Simulation summary

Q: What does PBEsol give for the band of the symmetric Hf-O stretch of OH bonded to two Hf (mixed with the antisymmetric Hf-O stretch of O bonded to four Hf; one mode per cell) at the reacting site after the step O-HfCl3* + H2O → O-HfCl2(OH)* + HCl (earlier: HfCl4 binds at O-H and loses Cl as HCl) on hydroxylated monoclinic HfO2(-111) slab carrying 2.3 bridging and 2.3 terminal OH groups per square nanometer (lateral cell size 1.3 nm²) (remark: not checked against measurements; the product may have lower forms; less sure, as it couples to atoms that were held; rough, from few k-points)?
A: The in-plane IR intensity per cell (x + y) is 310 km/mol.

Q: What does transition-state theory on rev-vdW-DF2 on r2SCAN+rVV10 geometries give for one H2 molecule in amorphous Hf2Si2O5N2 (remark: not checked against measurements; a learned potential made the glass; uncertain by an order of magnitude or more; a real film may be far more permeable; in some cells what the saddle joins is unconfirmed, or the barrier is only a lower bound for its path)?
A: The log10 P (P in mol m⁻¹ s⁻¹ Pa⁻¹, dilute gas, 25 °C, median of 5 cells) is -33.6, the log10 P (P in mol m⁻¹ s⁻¹ Pa⁻¹, dilute gas, 200 °C, median of 5 cells) is -26.2, the log10 P (P in mol m⁻¹ s⁻¹ Pa⁻¹, dilute gas, 400 °C, median of 5 cells) is -22.4 and the log10 P (P in mol m⁻¹ s⁻¹ Pa⁻¹, dilute gas, 900 °C, median of 5 cells) is -18.6.

Q: What does HSE06 give for a vanadium atom occupying a silicon lattice site in 3C-SiC (3C polytype, charge 0, spin 1/2, about D2d symmetry, nucleus: Si with 4 C at 1.88 to 1.89 Å, 3.09 Å from the atom with the most spin, mean of 4 alike)?
A: The local spin population from Voronoi analysis is 0.000 electrons, the spin-up minus spin-down p occupation in the atom's PAW sphere is -0.001 electrons and the d-orbital spin population in the atom's PAW sphere is -0.001 electrons.

Q: What does r2SCAN give for ruthenium diffusing by the vacancy mechanism in AlIr (Pm-3m) (substitutional on the Ir site, paired with V_Ir) (remark: not checked against measurements; the ideal crystal is unstable in this method)?
A: The vacancy–solute binding energy, positive for attraction is -0.10 eV.

Q: What does r2SCAN give for cubic zinc-blende AlN with 25% of the cations substituted by Ca and 25% by Sn (zero external stress, random alloy modelled by one Al24Ca12Sn12N48 SQS) (remark: the same calculation in HSE06 missed its lab check)?
A: The calculated bandgap (counting any defect levels) is 0.81 eV.

Q: What does r2SCAN+rVV10 give for the reaction TiCl4 → TiCl3* + Cl* (dissociative adsorption) on bare GaN(10-10) (periodic cell with a 0.99 nm² cross section) (remark: this method missed its lab check on barriers; a higher saddle may lie on the way; other bonds change too; the saddle covers only a later part of the step)?
A: The activation energy measured from the first image of the path is 0.05 eV and the energy of the activated complex with the isolated reactants taken as zero is -3.24 eV.

Q: What does LC-ωPBE-D3(BJ)/SMD//B3LYP-D4 give for the aqueous cleavage of the Si-N bond of SiF3-NHSi(NH2)3 (a cluster model of silicon nitride) by acid hydrolysis with H3O⁺ (3 further explicit waters, etchant at 1 mol/L, associative path) (remark: this method missed its lab check; ωB97M-V's Si-N barriers are far below those from measured etch rates)?
A: The Gibbs free energy barrier at 25 °C (largest rise from the reactants or any preceding minimum) is 30.1 kJ mol⁻¹ and the log10 of the pseudo-first-order Eyring rate constant per bond in s⁻¹ at 25 °C and 1 mol/L etchant is 7.5.

Task: estimate the r2SCAN+rVV10 result for one CO2 molecule in glassy GeS2 (saddle point at a single cell's diffusion bottleneck, whose center is 2.67 Å from the closest atom of the guest-free glass, closest contact d(C–S) = 2.88 Å) (remark: a learned potential made the glass).
Answer: 7th highest harmonic frequency of the guest (host atoms fixed) 110 cm^-1 and 8th highest harmonic frequency of the guest (host atoms fixed) 100 cm^-1

Q: What does rev-vdW-DF2 on r2SCAN+rVV10 geometries give for one Ti atom on free-standing pristine monolayer 1H-MoS2, at 6% biaxial tension (remark: not checked against measurements; may not be converged; a trap on the path costs more to leave; the highest hop lies on one face, not in the crossing; this method shows no barrier at that structure)?
A: The ΔE‡ for passage through the sheet, relative to the landing site is -0.01 eV.

Q: What does PBEsol on HSE06 geometries give for the Al(In)–Mg(In) pair in bixbyite In2O3 (charge 0, spin 1/2, on the In site with 6 O at a mean 2.18 Å and the In site with 6 O at a mean 2.19 Å, about C1 symmetry, nucleus: Al with 6 O at 1.92 to 2.02 Å, part of the defect, 1.97 Å from the atom with the most spin) (remark: a lower, rearranged state exists; the isotropic part lacks core polarization)?
A: The ²⁷Al Fermi contact coupling A_iso is -18.5 MHz and the ²⁷Al anisotropic hyperfine constant b (A∥ = a + 2b) is 0.53 MHz.

Task: estimate the rev-vdW-DF2 result for an ordered monolayer of the thiol C8H18S (R-SH → RS* + H*, R = octyl, H* on a surface anion) on clean hexagonal La2O3(0001) slab (coverage 3.74 molecules nm⁻², 2 per surface cell) (remark: this kind of calculation missed its lab check; includes a rearrangement of the surface).
Answer: monolayer thickness (top atom of the uncoated surface to top atom of the molecules, excluding H) 9.0 angstrom

Q: What does r2SCAN with HSE06 band edges give for Ir(Si) in zircon-type ZrSiO4 (dopant-favourable growth limit, (Δμ_Ir, Δμ_Si) = (-0.66, -7.11) eV with respect to the elements) (remark: not converged with the cell's size; an unsure finite-size correction; not checked against measurements)?
A: The formation energy E_f of the defect with charge -4 for a Fermi level at the top of the valence band is 22.29 eV.

Q: What does r2SCAN ΔSCF on HSE06 geometries give for a Si atom (bonded to 3 N at 1.77 to 1.86 Å; 0.0 Å from the defect's centre; 5.2 Å into the amorphous Si3N4 from the interface at the N face (000-1) of Al0.25Ga0.75N) at a Si dangling bond (backed by three N) (charge -1; 5.2 Å into the amorphous Si3N4 from the interface at the N face (000-1) of Al0.25Ga0.75N) in a stack of Al0.25Ga0.75N with Si3N4 films on its polar faces (remark: atoms' shifts narrowly missed their lab check; one small model of the interface; the frozen core made Si's shifts 12% too large in test molecules)?
A: The ΔBE (Si 2p, same atom, with defect minus without) is -1.85 eV.

Q: What does rev-vdW-DF2 give for a PtSSe/HfS2 van der Waals bilayer in AbC CbA stacking, upper PtSSe layer with S facing HfS2, Se facing vacuum and Pt in between (stacking notation starts at the bottom, capitals mark anions, common in-plane lattice imposed on the layers) (remark: not checked against measurements)?
A: The electrostatic potential jump from the vacuum below to the vacuum above is 816.8 mV.

Task: estimate the r2SCAN+rVV10//rev-vdW-DF2 result for atomic Ni on NiSi2(111), Si termination, precovered by 15.6 Si per nm² (simulation cell of 1.15 nm² in the surface plane) (remark: the same calculation in rev-vdW-DF2 missed its lab check on clean surfaces).
Answer: ΔE_form vs. Ni(s) -0.10 eV and coverage-induced change in adsorption energy from the clean surface (positive if weaker) 0.18 eV

Q: What does PBE0-D3(BJ)//ωB97X-D3(BJ) give for the reactant complex for abstraction by Cl from Sb(N(CH3)2)3 in the gas phase, yielding Sb(CH3NCH2)(N(CH3)2)2 and HCl (doublet spin state) (remark: not checked against measurements)?
A: The enthalpy relative to the separated reactants at 298 K is -172.4 kJ mol⁻¹.

Task: estimate the HSE06 on r2SCAN+rVV10 geometries result for polar orthorhombic (Pca21) ZrO2 with Sr on 6.25% of the cation sites and compensating vacancies on 3.12% of the O sites (clamped to the polar phase's (111) plane at +2% biaxial strain, in its own lowest orientation, one quasi-random Zr30Sr2O62 cell) (remark: not checked against measurements; the best-oriented polar phase is strongly distorted).
Answer: calculated bandgap (counting any defect levels) 5.30 eV

Q: What does ωB97M-V/SMD//B3LYP-D4 give for the cleavage of the Si–N bond in the silicon nitride model cluster Si(NHSiH3)(NH2)2-NHSiH3 by aqueous OH⁻ in the presence of N(CH3)4⁺ (3 extra explicit H2O, [preassociated etchant] = 1 M, associative mechanism) (remark: this method missed its lab check)?
A: The third-step (Si–N bond scission) transition-state electronic energy relative to the reactants at infinite separation is -27.1 kJ mol⁻¹ and the relative electronic energy of the product complex (separated reactants set to zero) is -103.5 kJ mol⁻¹.

Q: What does r2SCAN+rVV10 give for the reaction WF6 → WF5* + F* (dissociative adsorption) on bare, siloxane-bridged (0001) surface of α-quartz SiO2 (periodic cell with a 1.44 nm² cross section) (remark: not checked against measurements)?
A: The adsorption energy prior to reaction (negative values indicate binding) is -0.27 eV and the reaction energy referenced to the separated reactants, for the most favourable site found is 1.30 eV.

Q: What does r2SCAN give for an ordered alloy with B on 1 of 4 Al sites in AlN (P63mc) (wurtzite structure, neutral Al3BN4 cell of symmetry Cm, B fills whole (0001) planes, in tension along [0001], other stresses relaxed) (remark: the cell distorts with no load, and only one orientation of that was followed; B has broken a bond, so the cell is no longer wurtzite)?
A: The transverse strain ε⊥ orthogonal to [-12-10] and the load under an applied tensile strain of 15% is -2.8 %, the transverse strain ε⊥ orthogonal to [-12-10] and the load under an applied tensile strain of 17.5% is -3.0 %, the transverse strain ε⊥ orthogonal to [-12-10] and the load under an applied tensile strain of 18.8% is -3.1 % and the transverse strain ε⊥ orthogonal to [-12-10] and the load under an applied tensile strain of 20% is -3.1 %.

Task: estimate the PBE0-D3(BJ)//ωB97X-D3(BJ) result for the reactant complex of the gas-phase abstraction SiH(N(CH3)2)3 + OH → SiH(N(CH2)(CH3))(N(CH3)2)2 + H2O (doublet) (remark: not checked against measurements).
Answer: enthalpy relative to the separated reactants at 298 K -31.6 kJ mol⁻¹

Task: estimate the ωB97M-V//ωB97X-D3(BJ) result for the abstraction reaction Ti(CH3)Cl3 + SiCl3 → Ti(CH3)Cl2 + SiCl4 in the gas phase (remark: this method missed its lab check on transition metals' reaction enthalpies).
Answer: H(products) − H(reactants) at 298 K -75.8 kJ mol⁻¹, reaction Gibbs energy ΔrG at 100 °C and 1 bar -75.6 kJ mol⁻¹, reaction Gibbs energy ΔrG at 200 °C and 1 bar -75.0 kJ mol⁻¹, reaction Gibbs energy ΔrG at 300 °C and 1 bar -74.2 kJ mol⁻¹ and reaction Gibbs energy ΔrG at 400 °C and 1 bar -73.4 kJ mol⁻¹

Task: estimate the r2SCAN+rVV10 result for magnesium-doped HfO2, antipolar orthorhombic phase (Pbca), 6.25% of cation sites doped, 3.12% of oxygen sites vacant as compensation (film constrained in plane to the (111) net of the polar phase, biaxially strained by -2%, own lowest-energy orientation, alloy modeled by one Hf30Mg2O62 SQS).
Answer: Q_Bader(Mg), mean 1.77 e, Q_Bader(Hf), mean 2.72 e and Q_Bader(O), mean -1.37 e

Task: estimate the r2SCAN+rVV10 result for an isolated Nb adatom at the B-type step (triangular microfacet) on Ir(111) (remark: this method missed its lab check on barriers).
Answer: ledge diffusion barrier, hopping at the foot of the step 0.783 eV, Schwoebel barrier for hopping over the step edge (descent saddle less terrace saddle) 0.525 eV and EES (exchange), descent saddle relative to terrace saddle 0.114 eV